First-principles data

Gold at the gallium position in β-Ga₂O₃ in C2/m, No. 12 (Ga(oct) site, charge state 0, [defect] = 1 × 10²⁰ cm⁻³) was studied in r²SCAN + T-matrix and Boltzmann transport (remark: this method missed its lab check; the longest shear waves are probably too slow), where its mean phonon-defect scattering rate at 1 THz (force-constant perturbation only) equals 0.23 ns⁻¹.
Within r²SCAN + T-matrix and Boltzmann transport, tin at the gallium position in GaInZnO₄ in R3m, No. 160 (ordered model, q = +1, n_def = 1×10²⁰ cm⁻³, without phonon-carrier scattering) (remark: this method missed its lab check on dopants that give free carriers; the defect's scattering is probably a little low; the real, disordered material conducts heat much less well) is found to have a mean phonon-defect scattering rate at 0.5 THz (force-constant perturbation only) of 0.0029 ns⁻¹ and a mean phonon-defect scattering rate at 4 THz (force-constant perturbation only) of 11 ns⁻¹.
Within r²SCAN + T-matrix and Boltzmann transport, iron on a lattice site in C in Fd3̄m, No. 227 (net charge +1, 1 unpaired e⁻, 1E20 defects/cc, free-carrier scattering omitted) (remark: this method missed its lab check on dopants that give free carriers; leaves out scattering by the defect's spin or reorientation) is found to have a mean phonon-defect scattering rate at 4 THz (force-constant perturbation only) of 0.31 ns⁻¹, a mean phonon-defect scattering rate at 6 THz (force-constant perturbation only) of 1.8 ns⁻¹, a mean phonon-defect scattering rate at 8 THz (force-constant perturbation only) of 7.1 ns⁻¹, a mean phonon-defect scattering rate at 12 THz (force-constant perturbation only) of 200 ns⁻¹, a mean phonon-defect scattering rate at 16 THz (force-constant perturbation only) of 130 ns⁻¹ and a mean phonon-defect scattering rate at 24 THz (force-constant perturbation only) of 96 ns⁻¹.